Computed values

compound	space group	system	method	remark	result
tetragonal MoNi2Zn	P4/mmm, no. 123	-	PET-OMat-S (machine-learned potential)	-	formation energy -0.15 eV/atom
trigonal ordered PbSn2S1.5Se1.5	P-3m1, no. 164	-	HSE12	-	calculated VBM–CBM gap 0.16 eV
monoclinic HfVO4	C2/m, no. 12	-	MACE-MPA-0 (machine-learned potential)	without LO-TO splitting	highest phonon wavenumber at q = 0 (without LO–TO splitting) 825 1/cm
monoclinic Au4Ag3Sn2	C2/m, no. 12	-	HSE06	doubtful: it includes the strain energy of another functional's geometry	formation energy -0.06 eV/atom
monoclinic ordered SnSe0.25S0.75Te	Cm, no. 8	-	HSEsol	-	density of states within about 0.4 eV of the Fermi energy 0.178 states/eV per atom
rhombohedral MgCN2	R-3m, no. 166	(10-10) slab, 5.6 Å film	HSE06	doubtful: the cells may differ in a second way, such as a distortion that only some of them made, so their differences needn't come from the stated change	calculated VBM–CBM gap 2.39 eV
Nb4InSiC2	P-6m2	neutral Nb-on-In antisite, 32-atom cell	r2SCAN	-	density of states within about 0.4 eV of the Fermi energy 0.418 states/eV per atom
tetragonal Cu3BiSe4	I-42m, no. 121	Zr-on-Bi substitution (Zr(Bi)), 1 in 4	r2SCAN	-	substitution energy E_sub -2.97 eV
cubic LaTa4O12	Im-3m, no. 229	Nb-on-Ta substitution (Nb(Ta)), 1 in 8	r2SCAN	-	a-axis lattice constant 7.881 angstrom; average bond length at the dopant site (6 nearest neighbors) 1.973 angstrom; relative change in mean atomic volume 0.032 %
tetragonal Ba2IrO4	I4/mmm, no. 139	-	SevenNet-0 (machine-learned potential)	-	cell volume per atom 15.9 A^3/atom
tetragonal ordered Ge0.5Sn0.5Se0.125S0.125Te0.75	I4mm, no. 107	-	r2SCAN	doubtful: the cell and its end members may not have kept one structure	ΔH_mix relative to Ge2Sn2STe3 (P4mm) and Ge2Sn2SeTe3 (P4mm) 0.429 meV atom⁻¹
tetragonal WRh2	I41/amd, no. 141	(001) slab, 11.5 Å film	HSE06	-	density of states within about 0.2 eV of the Fermi energy 0.637 states/eV per atom